At the ωB97M-V//ωB97X-D3(BJ) level, Ta⁺ production from gas-phase TaS⁺ by loss of atomic sulfur (remark: not checked against measurements; a ground state's spin is unsure; an atom's spin-orbit lowering may be too small) shows a dissociation energy at 0 K of 5.31 eV. According to r²SCAN ΔSCF, interstitial Ni in monoclinic HfO2 (P21/c) (charge 0, atom: O with 1 Ni at 1.87 Å and 3 Hf at 2.09 to 2.21 Å, 1.9 Å from the defect) (remark: such values missed their lab check) has an oxygen 1s core-electron binding energy minus its value at the same site in the defect-free lattice of 0.75 eV, an O 1s XPS chemical shift vs. the mean of all oxygen sites in the defect-free crystal of 0.51 eV, an O 1s initial-state CLS vs. the equivalent site in defect-free bulk of 0.85 eV and a ΔEB(O 1s) due to final-state effects (vs. the same site in the pristine host) of -0.10 eV. At the ωB97M-V//ωB97X-D3(BJ) level, gaseous FeI3 (name: iron triiodide) (remark: not checked against measurements; unsure, as CCSD(T) disagrees) shows an adiabatic ionization potential with rearrangement of the cation of 8.75 eV and an adiabatic electron affinity Eea of 4.51 eV. At the LAK on r²SCAN geometries level, an O atom (bonded to 2 Ga and 1 Zn; 3.88 Å from the defect) at interstitial H (charge +1; as a hydroxyl; nearest metals Ga at 2.4 Å, Ga at 2.5 Å, Zn at 2.8 Å, Zn at 2.9 Å and Zn at 3.3 Å) in amorphous Ga-Zn mixed oxide with a molar Ga-to-Zn ratio of 2:1 (remark: such values missed their lab check; a learned potential made the glass; includes a lasting rearrangement of the glass) shows an oxygen-17 quadrupolar coupling C_Q of 5.02 MHz. At the transition-state theory on PBE0-D3(BJ) level, the gas-phase reaction ZnMe(iPr) → ZnHMe + propene (remark: not checked against measurements) shows a log10 of the high-pressure-limit rate constant in s⁻¹ at 200 °C of -7.6, a log10 of the high-pressure-limit rate constant in s⁻¹ at 300 °C of -3.9 and a log10 of the high-pressure-limit rate constant in s⁻¹ at 400 °C of -1.3. At the r²SCAN+rVV10//rev-vdW-DF2 level, the reaction HI* + O* → OH* + I* on Si-terminated NiSi2(111) (remark: not checked against measurements) shows a reaction energy with each species adsorbed separately of -2.50 eV. At the PBEsol on r²SCAN geometries level, an Al-for-Si substitution in pentatitanium trisilicide (P6_3/mcm, No. 193) (remark: not checked against measurements) shows a heat of solution of aluminum (references: bulk Al and bulk Si) of 1.57 eV. At the rev-vdW-DF2 level, the reaction ScCpCl* → ScCl* + (Cp)* on Sc/Si-terminated ScSi(010) (axes c < a < b) (remark: this method missed its lab check; the program warned about an electronic state; a much lower path may exist) shows a forward activation barrier from the adsorbed reactant of 1.55 eV. According to r²SCAN on r²SCAN+rVV10 geometries, a Ti atom (bonded to 4 F, and to Rh of the surface) of intact adsorbed TiF4 on bare Rh(111) (coverage 1.01 per nm²) has a ground-state Bader charge of Ti of 2.14 e, a net Bader charge of the core-ionized titanium atom, core-hole charge included of 1.82 e and an adsorbate's uptake of Bader electrons in response to core ionisation (overstates the charge transfer) of 1.13. At the ωB97X-D3(BJ) level, gaseous CF3OCF3 (name: bis(trifluoromethyl) ether) shows a C-F bond distance of 1.323 Å and a C-O bond distance of 1.377 Å. According to PBEsol ΔSCF on HSE06 geometries, a Zr atom (bonded to 6 O at 2.01 to 2.53 Å; 2.0 Å from the defect's centre; 3.7 Å into the orthorhombic Hf0.5Zr0.5O2 from the interface) at an O vacancy (charge 0; 3.0 Å into the orthorhombic Hf0.5Zr0.5O2 from the interface) in a stack of orthorhombic Hf0.5Zr0.5O2(100) on amorphous SiO2 (remark: atoms' shifts narrowly missed their lab check; one small model of the interface; the alloy is an ordered stand-in) has a Zr 3d chemical shift relative to the same atom in the absence of the defect of -0.96 eV, a Zr 3d ΔBE, initial-state part (with defect minus without, same atom) of -0.31 eV and a core-hole screening contribution to the Zr 3d shift with respect to the same atom in the absence of the defect of -0.65 eV. According to ωB97M-V//ωB97X-D3(BJ), the gas-phase dissociation InBr3(OMe2)⁻ (in loosely held pieces) → InBr2(OMe2)⁻ + Br (remark: not checked against measurements) has a dissociation energy at 0 K of 2.15 eV. At the PBEsol ΔSCF on r²SCAN+rVV10 geometries level, an Al atom (bonded to O and 2 C, and to O of the surface) of intact adsorbed AlMe2(OiPr) on a-SiO2 with CH3 bonded to surface Si at 4.1 groups/nm² (coverage 0.69 per nm²) (remark: not checked against measurements; one small patch, and a learned potential made the glass) shows a ΔEb(Al 2p3/2) relative to the Al site with bonds to O and 2 C in an isolated Me2Al(OiPr) molecule of -0.99 eV. At the ωB97M-V/SMD//B3LYP-D4 level, the fourth transition state in the aqueous cleavage of the Si-N bond of SiH2(NH2)-NHSiH3 (a cluster model of hydrogen-rich nitride or polysilazane) by water (helped by H3PO4) (3 further explicit waters, etchant at 1 mol/L, associative path; at this point: H transfer) shows a WBI of the Si–N bond to the leaving group of 0.46, an IAO atomic charge at the Si centre of 1.24 e and an IAO atomic charge on the departing N atom of -0.93 e. At the HSE06-D3//r²SCAN+rVV10 level, SiMe3(NHSiMe3) adsorbed on bare InP(110) (coverage 0.68 per nm², intact) (remark: the same calculation in r2SCAN+rVV10 missed its lab check) shows an E_ads (negative for stable adsorption) of -1.24 eV. At the HSE06-D3(BJ)//r²SCAN+rVV10 level, the reaction O-H* + O-GaEt2* → (O)2GaEt* + C2H6 (later ligand exchange; following O-H* + GaEt3 → O-GaEt2* + C2H6; the grafted Ga is bonded to one O and one OH of the surface) on hydroxylated wurtzite ZnO(0001) with 5.6 bridging OH/nm² (1.08 nm² cell) (remark: not checked against measurements; the polar slab has an unscreened field) shows a ΔE_rxn (separated products, best site found) of 0.66 eV. At the HSE06 level, LaPd (Cmcm) (r2SCAN structure, axes a < c < b) shows a ρλ along the a axis at constant λ of 13.6 ×10⁻¹⁶ Ω m², a ρ₀λ product along b (constant mean free path approximation) of 17.9 ×10⁻¹⁶ Ω m², a ρλ along the c axis at constant λ of 9.67 ×10⁻¹⁶ Ω m² and a ratio λ/⟨σ⟩ of mean free path to direction-averaged conductivity (constant λ) of 12.9 ×10⁻¹⁶ Ω m². At the scalar-relativistic Hartree-Fock level, a free pair of neutral germanium and tin atoms (lowest electronic state found, spin-unrestricted) (remark: unlike r2SCAN's) shows a net number of unpaired spins at a separation of 0.4 Å of 2 and a net number of unpaired spins at a separation of 1.8 Å of 2. At the ωB97M-V//ωB97X-D3(BJ) level, gaseous Mn(O2CH)2 (name: bis(formato)manganese) (remark: not checked against measurements) shows a vertical IP of 10.47 eV and an adiabatic ionization potential of 8.92 eV. According to HSE06 on r²SCAN geometries, an O atom (bonded to 2 In and 1 Ga; 3.73 Å from the defect) at interstitial H (charge -1; as H on metal; nearest metals In at 1.8 Å, In at 2.0 Å, Ga at 2.8 Å, In at 3.1 Å and Zn at 3.2 Å) in a-InGaZnO (In:Ga:Zn = 2:2:1) (remark: such values missed their lab check; a learned potential made the glass; usually not the lowest form at this charge) has an oxygen-17 quadrupolar coupling C_Q of 4.41 MHz. At the HSE06 level, missing O atom near the interface of a SiO2 film on Si(001) (0.6 Å into the amorphous SiO2 from interface 2, at a site bonded to 2 Si) (remark: one site in one model; one charge is only metastable; this method missed its lab check) shows a thermodynamic charge-state transition energy (+2/0) measured from the valence band top of amorphous SiO2 of 2.93 eV, a separation between the amorphous SiO2 conduction-band edge and the +2/0 trap level, EC − Et of 4.54 eV, a trap energy ET − EV for the +1/0 transition, referenced to the Si valence band of -1.60 eV, an E_CBM(Si) − ε(+1/0) of 2.73 eV, a thermodynamic charge-state transition energy (+1/0) measured from the valence band top of amorphous SiO2 of 2.25 eV and a separation between the amorphous SiO2 conduction-band edge and the +1/0 trap level, EC − Et of 5.22 eV. At the scalar-relativistic CCSD(T) level, an isolated pair of neutral C and Mn atoms (lowest electronic state found, relative to the separate atoms) (remark: not checked against measurements) shows an E_int at R = 0.35 Å of 884.2 eV, an E_int at R = 0.4 Å of 634.8 eV, an E_int at R = 0.45 Å of 465.8 eV, an E_int at R = 0.5 Å of 342.6 eV, an E_int at R = 0.6 Å of 184.0 eV and an E_int at R = 0.7 Å of 100.3 eV. At the HSE06 + Boltzmann transport with a constant relaxation time level, BaCdGe (P63/mmc) (r2SCAN structure) (remark: the same calculation in r2SCAN missed its lab check on Hall coefficients for a constant mean free path; its Fermi surface is small, so slight doping could change this greatly; the mean Hall coefficient's sign depends on the scattering that is assumed; so anisotropic that a polycrystal's value can lie far from the mean) shows an ordinary low-field Hall coefficient RH for B ∥ a at 295 K (negative for electrons) of 468 ×10⁻¹⁰ m³/C, a normal Hall coefficient at 295 K in a weak magnetic field parallel to c (negative for n-type conduction) of 1780 ×10⁻¹⁰ m³/C and a 295 K ordinary Hall coeff. (low field, avg. over directions, − for electrons, + for holes) of 906 ×10⁻¹⁰ m³/C. According to r2SCAN, an O vacancy near the interface of SiO2 on 4H-SiC(11-20) (3.0 Å into the amorphous SiO2 from interface 2, at a site bonded to 2 Si) (remark: one site in one model; the same calculation in HSE06 missed its lab check) has a Hubbard U of the defect level, U_eff, with q = +1 as the middle charge state of -0.93 eV.